Calculated properties

At the ωB97X-D3(BJ) level, gaseous HfCl2(NEt2) (name: dichloro(diethylamido)hafnium) shows a sum of Hirshfeld atomic spin populations over the diethylamido ligand of 0.03.